Calculated properties

## AlN (aluminum nitride), Ge_Al–Ti_Al, charge +1, spin 1/2, about Cs symmetry, nucleus: Al with 4 N at 1.87 to 1.90 Å, 2.97 Å from the atom with the most spin, mean of 2 alike
PBEsol on HSE06 geometries results
²⁷Al C_Q: 3.58 MHz
Voronoi spin population of the atom: 0.005 electrons

## reaction Ti(CH3CH(CH3)O)4* → Ti(CH3CH(CH3)O)3* + CH3CH(CH3)O* on Si/Ti-terminated C54-TiSi2(131) (axes a < b < c)
harmonic transition-state theory on r2SCAN+rVV10//rev-vdW-DF2 results
remark: the same calculation in rev-vdW-DF2 missed its lab check on barriers; the barrier may be too low, as DFT didn't follow the whole path
log10(k_f/s⁻¹) at 200 °C: 10.5
log10(k_f/s⁻¹) at 300 °C: 10.9
log10(k_f/s⁻¹) at 400 °C: 11.2
log₁₀(k_−1/s⁻¹), reverse step, per site with θ = 1 for each reacting adsorbate, T = 300 °C: -2.6
log10 of the reaction probability per gas-surface collision at 300 °C: 0.0